DFT results

crystal, space group, theory, remark, K_0 [GPa]
PtSSe, Cm, r2SCAN+D3(BJ), -, 47
Ba4S3O, P-43m, DFT (r2SCAN), -, 34
Ti6AlAs2, P-62m, hybrid DFT (HSE06), -, 140
Mn-Co compound MnCo4, I4/m, PET-OMat-S (machine-learned potential), -, 94
sodium gold cobalt oxide (Na2AuCoO4), Amm2, DFT-PBEsol, not the ground state, 48
ordered Hf0.5Ti0.5Au, C2/m, DFT-PBEsol, -, 158
ordered Mg0.2Hg0.4Zn0.4Te, R3m, PET-OMAD-S (machine-learned potential), -, 41
Mn-Fe-Pt-Ni compound MnFe5Pt2Ni8, P1, MACE-MPA-0 (machine-learned potential), -, 185